DFT results

compound	space group	case	theory	remark	result
trigonal B2 N1 P1	P3m1, trigonal	-	PET-OMat-S (machine-learned potential)	without LO-TO splitting	top optical phonon 959 cm-1
tetragonal Ca1 Hf2 O6 Sr1	P4/mmm, tetragonal	-	DFT-r2SCAN	-	lattice constant a 4.100 Å; lattice constant c 8.199 Å; density 6.995 g/cm³; mean distance to the nearest neighbour 2.214 Å
Ca3Ag3PSb2	P-6	-	DFT-PBEsol	-	lowest optical phonon at the zone centre (negative if imaginary) 63.16 cm⁻¹
hexagonal Al1 N2 W1	P63/mmc, hexagonal	-	DFT-PBEsol	-	density of states within about 0.4 eV of the Fermi level 0.310 states/eV per atom
trigonal Ga2 In2 S1 Se3	P3m1, trigonal	+2.4% biaxial strain in the (0001) plane, other dimensions held	PBE+D3(BJ)	-	hole mass (harmonic mean over directions) 0.331 m_e; energy relative to the unstrained cell 8.261 meV/atom; mean in-plane stress, positive in tension 2.105 GPa
rhombohedral C2 Hf1 Si1	R3m, rhombohedral	-	DFT-PBE	-	computed band gap 1.28 eV
NiCl2	-	sheet, +1.2% biaxial strain in its plane	DFT-PBEsol	-	largest spin moment on one atom 1.450 μB; energy relative to the unstrained cell 1.623 meV/atom; mean in-plane stress, positive in tension 0.841 N/m
Pt1 S2 Se4 Sn2	-	freestanding sheet, +1.6% biaxial strain in its plane	HSE06@PBE	-	computed smallest direct gap 1.970 eV
rhombohedral Cl2 Cs1 I1	R-3m, rhombohedral	+1.5% shear strain between [0001] and [1-100]	DFT-PBEsol	-	computed band gap 2.17 eV
orthorhombic Al3 As2 Ga3 N4	Pmm2, orthorhombic	-1% uniaxial strain along [010]	PET-MAD-S 1.6 (machine-learned potential)	-	energy relative to the unstrained cell 0.619 meV/atom; uniaxial stress, positive in tension -1.377 GPa
Ga3Al3As5Sb	P3m1	-	GFN1-xTB (tight binding)	without LO-TO splitting	top optical phonon 350 cm-1
tetragonal Ba6 O2 Pt1 Sn1	P4/mmm, tetragonal	-	DFT (LDA)	-	volume 29.6 Å³/atom